First-principles data

Crystal & Symmetry & Method & Remark & Energy of mixing from HfTiSi2O8 and HfTiGe2O8 in the I-4m2 structure [meV/atom] \\
\hline
HfTiSiGeO8 & I-4m2 & PBEsol+U & doubtful: it includes the strain energy of another functional's geometry & -3.396 \\